Simulation summary

HSEsol run on ordered CdAs1.25P0.75 (P1) finished: calculated band-gap energy = 1.83 eV
HSE run on MnFe8(110) (I4/mmm), 11.8-Å-thick slab finished: calculated band-gap energy = 0.00 eV